crystal, space group, case, theory, remark, on-site force constant of Cu along the softest direction [eV/Å²], Cu self-force constant in the principal direction of intermediate stiffness [eV/Å²], on-site force constant of Cu along the stiffest direction [eV/Å²]
diamond-cubic Ge, Fd-3m, "interstitial Cu, charge +1", DFT (r2SCAN), "rough, as an atom is too loosely held to be harmonic", 0.6, 6.4, 6.4